{"compound": "antifluorite magnesium stannide", "space_group": "Fm-3m, cubic", "system": "geometry optimized at the r²SCAN-D4 level", "method": "r²SCAN", "electronic permittivity": 15.0, "lab value": "electronic permittivity 15.5"}
{"compound": "marcasite FeTe2", "space_group": "Pnnm", "method": "BLYP", "lattice constant a [Å]": 5.410, "lattice constant b [Å]": 6.425, "lattice constant c [Å]": 3.989, "lab value": "a = 5.26 Å (ε, oP6, on the paper's own axes)"}